{"compound": "hexagonal Ru", "space_group": "#194", "system": "vacancy-mediated jump of one In solute atom into an adjacent vacant Ru site, d = 2.7 Å, Δ(x, y, z) = (1, 1, 0) in fractional coordinates", "method": "PBEsol + a wind-force scattering model", "remark": "the same calculation in r2SCAN missed its lab check; its sign is often wrong in transition metals", "K (= Z*w·ρ, j ∥ jump direction, negative along the electron flow) [uOhm cm]": 56}
{"compound": "cubic Ag", "space_group": "#225", "system": "V solute–vacancy exchange jump into a neighboring Ag site, d = 2.9 Å, Δ(x, y, z) = (0, 0.5, 0.5) in fractional coordinates", "method": "RPBE + a wind-force scattering model", "remark": "the same calculation in r2SCAN missed its lab check; the functionals differ widely; not relaxed in its magnetic state", "K (= Z*w·ρ, j ∥ jump direction, negative along the electron flow) [uOhm cm]": -529}
{"compound": "Ir", "space_group": "Fm-3m", "system": "jump of one solute Pd atom into a neighboring Ir vacancy, 2.72 Å jump with fractional vector 0, 0.5, 0.5", "method": "r2SCAN + a wind-force scattering model", "remark": "this method missed its lab check; the calculated sign isn't robust; its sign is often wrong in transition metals", "K (= Z*w·ρ, j ∥ jump direction, negative along the electron flow) [uOhm cm]": -8}
{"compound": "orthorhombic IrSi", "space_group": "#62", "system": "jump of one matrix iridium atom into an adjacent vacant iridium site, d = 3.04 Å, Δ(x, y, z) = (0, -0.5, -0.41) in fractional coordinates", "method": "RPBE + a wind-force scattering model", "remark": "the same calculation in r2SCAN missed its lab check; the crystal distorts easily, so it may depend on the cell; may depend on the cell's size; its sign is often wrong in transition metals", "K (= Z*w·ρ, j ∥ jump direction, negative along the electron flow) [uOhm cm]": 193}
{"compound": "orthorhombic HfAl", "space_group": "#63", "system": "jump of one matrix hafnium atom into an adjacent vacant hafnium site, d = 3.28 Å, Δ(x, y, z) = (0.5, 0.17, 0.5) in fractional coordinates", "method": "RPBE + a wind-force scattering model", "remark": "the same calculation in r2SCAN missed its lab check; its sign is often wrong in transition metals", "K (= Z*w·ρ, j ∥ jump direction, negative along the electron flow) [uOhm cm]": 64}
{"compound": "cubic Au", "space_group": "#225", "system": "vacancy-mediated jump of one In solute atom into an adjacent vacant Au site, d = 2.92 Å, Δ(x, y, z) = (0, 0.5, 0.5) in fractional coordinates", "method": "PBEsol + a wind-force scattering model", "remark": "the same calculation in r2SCAN missed its lab check", "K (= Z*w·ρ, j ∥ jump direction, negative along the electron flow) [uOhm cm]": -114}
{"compound": "cubic Rh", "space_group": "#225", "system": "vacancy-mediated jump of one Nb solute atom into an adjacent vacant Rh site, d = 2.69 Å, Δ(x, y, z) = (0, 0.5, 0.5) in fractional coordinates", "method": "PBEsol + a wind-force scattering model", "remark": "the same calculation in r2SCAN missed its lab check; its sign is often wrong in transition metals", "K (= Z*w·ρ, j ∥ jump direction, negative along the electron flow) [uOhm cm]": 105}
{"compound": "hexagonal VSi2", "space_group": "#180", "system": "jump of one matrix silicon atom into an adjacent vacant silicon site, d = 2.56 Å, Δ(x, y, z) = (0.33, 0.65, 0) in fractional coordinates", "method": "RPBE + a wind-force scattering model", "remark": "the same calculation in r2SCAN missed its lab check; the calculated sign isn't robust; its sign is often wrong in transition metals", "K (= Z*w·ρ, j ∥ jump direction, negative along the electron flow) [uOhm cm]": -12}